{"compound": "SiO2/Si(001) stack (structure 2)", "system": "Si atom (bonded to 4 Si at 2.33 to 2.35 Å; 3.1 Å from the defect's centre; 6.5 Å into the Si from the interface) at interstitial H (charge +1; 7.3 Å into the Si from the interface) in a stack", "method": "PBEsol ΔSCF on HSE06 geometries", "remark": "atoms' shifts narrowly missed their lab check; one small model of the interface; the frozen core made Si's shifts 12% too large in test molecules", "core-level Si 2p binding-energy shift (relative to the same atom without the defect) [eV]": 0.38, "initial-state part of the Si 2p shift (relative to the same atom without the defect) [eV]": 0.39, "final-state (screening) part of the Si 2p shift (relative to the same atom without the defect) [eV]": -0.01}